DFT results

cubic MoAg (Pm-3m, No. 221)
functional: DFT (PBEsol)
remark: doubtful
mean Fermi velocity: 3.914 10⁵ m/s

CoSe (P63/mmc), -1.2% uniaxial strain along [0001]
functional: DFT (LDA)
remark: doubtful
mean Fermi velocity: 3.351 10⁵ m/s

trigonal PbTaCSn (P3m1, No. 156)
functional: DFT (PBEsol)
remark: doubtful
mean Fermi velocity: 4.406 10⁵ m/s

alpha′-Ag3In
functional: DFT (PBEsol)
mean Fermi velocity: 12.21 10⁵ m/s
Drude plasma energy (mean over directions): 8.438 eV
resistivity times mean free path, ρλ (mean over directions): 9.072 10⁻¹⁶ Ω m²

L12 MnNi3
functional: DFT (PBE)
remark: doubtful
mean Fermi velocity: 2.637 10⁵ m/s

L12 ScAl3 (Pm-3m)
functional: DFT (r2SCAN)
remark: doubtful
mean Fermi velocity: 8.159 10⁵ m/s

rock-salt bismuth monoselenide
functional: r2SCAN+D4
remark: doubtful
mean Fermi velocity: 10.27 10⁵ m/s

rhombohedral CuRu3 (R-3m, No. 166), same cell size and shape as CuAl3
functional: rSCAN
remark: doubtful
mean Fermi velocity: 4.316 10⁵ m/s

hexagonal hafnium mononitride (P63/mmc, No. 194)
functional: PW91
remark: doubtful
mean Fermi velocity: 4.808 10⁵ m/s

hexagonal palladium monoselenide (P63/mmc, No. 194), [0001] axis strained uniaxially by +1%
functional: DFT (PBEsol)
mean Fermi velocity: 4.375 10⁵ m/s
energy relative to the unstrained cell: 0.505 meV/atom
uniaxial stress, positive in tension: 0.984 GPa

NiCu (C2/m)
functional: DFT (LDA)
mean Fermi velocity: 2.404 10⁵ m/s

cubic elemental silver (Im-3m, No. 229)
functional: DFT (PBE)
mean Fermi velocity: 13.70 10⁵ m/s
elastic constant C11: 81.46 GPa
elastic constant C12: 90.31 GPa
elastic constant C44: 52.57 GPa

Ga2Al (I4/mmm)
functional: optB88-vdW
remark: doubtful
mean Fermi velocity: 12.45 10⁵ m/s

CsCl-type CaPd (Pm-3m, No. 221)
functional: DFT (LDA)
remark: doubtful
mean Fermi velocity: 4.173 10⁵ m/s

hexagonal close-packed titanium, [1-100] axis strained uniaxially by +1.5%
functional: DFT (r2SCAN)
remark: doubtful
mean Fermi velocity: 2.938 10⁵ m/s

PdCoOS (R3m), -2% biaxial strain in the (11-20) plane
functional: LAK
mean Fermi velocity: 5.568 10⁵ m/s
energy relative to the unstrained cell: 11.80 meV/atom
mean in-plane stress, positive in tension: -6.989 GPa

hexagonal BaPtGe (P-6m2, No. 187)
functional: WC
remark: doubtful
mean Fermi velocity: 3.512 10⁵ m/s

rhombohedral lithium indium ditelluride (R-3m, No. 166)
functional: PBE+D3
mean Fermi velocity: 3.752 10⁵ m/s

orthorhombic In2AsSb (Pmm2, No. 25)
functional: DFT (PBEsol)
remark: doubtful
mean Fermi velocity: 10.08 10⁵ m/s

tetragonal TlAlAs2 (P4/mmm, No. 123), at 4.5 GPa
functional: DFT (r2SCAN)
mean Fermi velocity: 9.360 10⁵ m/s

hexagonal tungsten mononitride (P63mc, No. 186)
functional: RPBE
remark: doubtful
mean Fermi velocity: 3.790 10⁵ m/s

orthorhombic Pd3Cu (Cmmm, No. 65), same cell size and shape as Ni3Cu
functional: DFT (PBEsol)
remark: doubtful
mean Fermi velocity: 4.664 10⁵ m/s

orthorhombic FeCoPtNi (Pmmm, No. 47), uniaxial [010] strain of +1.5%, laterally clamped
functional: RPBE
remark: doubtful
mean Fermi velocity: 3.811 10⁵ m/s

cubic PtAg (Pm-3m, No. 221)
functional: DFT (PBEsol)
mean Fermi velocity: 3.610 10⁵ m/s
energy relative to the P63/mmc structure: 227.2 meV/atom

hcp nickel
functional: rSCAN
remark: doubtful
mean Fermi velocity: 2.133 10⁵ m/s

L11 PtCu, (0001) plane strained biaxially by -1%
functional: DFT (r2SCAN)
mean Fermi velocity: 8.393 10⁵ m/s
energy relative to the unstrained cell: 3.806 meV/atom
mean in-plane stress, positive in tension: -4.252 GPa

cubic niobium mononitride (Fm-3m, No. 225), at 5 GPa
functional: DFT (r2SCAN)
mean Fermi velocity: 8.721 10⁵ m/s

Au2PdIn (P3m1)
functional: MS2
remark: doubtful
mean Fermi velocity: 7.590 10⁵ m/s

trigonal AsAlNSb (P3m1, No. 156)
functional: DFT (LDA)
remark: doubtful
mean Fermi velocity: 5.665 10⁵ m/s

Ni3Si (Pm-3m), -1% biaxial strain in the (001) plane
functional: WC
mean Fermi velocity: 1.706 10⁵ m/s

trigonal Ag2CuSn (P3m1, No. 156), at 7.5 GPa
functional: WC
remark: doubtful
mean Fermi velocity: 9.381 10⁵ m/s

SiPb (P63/mmc)
functional: DFT (PBEsol)
remark: doubtful
mean Fermi velocity: 10.06 10⁵ m/s